Within DFT-LDA, the point defect V_Bi⁰ (site 2 of 4) in Bi2Se (#164) (36-atom cell) (remark: doubtful) is found to have a density of states within about 0.4 eV of the Fermi level of 0.455 states/eV per atom.